First-principles data

PBEsol run on cubic Sn₂Nd₂O₇ in Fd-3m, No. 227, S on the O site (S_O) (next to 4 Nd), 1 in 28 (remark: doubtful: the run may have ended in a false, metastable or unconverged electronic or spin state) finished: calculated largest eigenvalue gap in the neighborhood of the Fermi level = 0.234 eV, calculated highest occupied to lowest unoccupied eigenvalue gap = 0.234 eV; vs measured: undoped Sn2Nd2O7 (pyrochlore, Fd-3m): band gap = 3.5 eV
PET-MAD-S 1.6 (machine-learned potential) run on cubic AlRhRuSi in F-43m, No. 216 finished: polycrystalline P-wave velocity = 6.512 km s⁻¹, speed of sound (shear waves, polycrystal) = 3.640 km s⁻¹, θ_D^el = 517.2 K
r2SCAN run on orthorhombic Al₆Ir₅ in Immm, No. 71, (001) surface plane, 19.0 Å film finished: electronic DOS in a window of about ±0.2 eV centered on the Fermi energy = 0.271 states/eV per atom
SevenNet-l3i5 (machine-learned potential) run on monoclinic Fe₃Si₄ in C2/m, No. 12, (001) surface plane, 8.9 Å film finished: specific surface energy = 2.21 J m⁻²
PET-OMat-S (machine-learned potential) run on InGaSe2 in P-1 finished: θ_D^el = 137.6 K
r2SCAN run on Fe6PtNi5 in Cmmm, neutral Fe vacancy (next to 4 Fe, 7 Ni and 1 Pt), 36-atom cell, from the pure elements finished: energy of formation = 1.84 eV
r²SCAN+SOC run on monoclinic In₃Pd₂Mg₂ in C2/m, No. 12, (100) surface plane, 13.7 Å film (remark: doubtful) finished: electronic DOS in a window of about ±0.2 eV centered on the Fermi energy = 0.451 states/eV per atom
PBEsol run on La3Au8Al3 in P-1, neutral Au vacancy (site 1 of 4), 28-atom cell, from the pure elements finished: energy of formation = 1.14 eV
HISS+SOC run on MgCd2SSe2 in P3m1, (11-20) surface, 3.9 Å film finished: calculated band-gap energy = 3.29 eV
HSE06 run on orthorhombic AlVZnO₄ in Imma, No. 74 finished: largest single-site spin moment (m_max) = 1.655 μB
HSE06 run on tetragonal Mg₅STe₄ in I-4m2, No. 119 finished: calculated band-gap energy = 3.02 eV
PBEsol+SOC run on BaO, (10-10)-oriented film, about 8 Å thick, with Pb for the outermost Ba finished: E_vac − E_VBM = 4.59 eV
BEEF-vdW run on Ni₂PtCo₂, (110)-oriented film, about 7 Å thick (on the ordered crystal's own axes), with Pd for the outermost Pt finished: vacuum work function = 4.99 eV
HSEsol+SOC run on orthorhombic AlGaSb₂ in Pmn2₁, No. 31, (100) surface plane, 17.3 Å film finished: calculated band-gap energy = 1.05 eV
r2SCAN run on tetragonal SnPd₁₂Sc₃ in P4/mmm, No. 123, neutral missing Sc atom (v_Sc) (site 2 of 2), 32-atom cell finished: mean outward relaxation of the nearest neighbours around the defect = -0.046 Å, maximum displacement of a host atom from its unrelaxed position = 0.180 Å
PBEsol run on tetragonal Fe₂GdB₂ in I4/mmm, No. 139 finished: atomic volume = 12.1 A^3/atom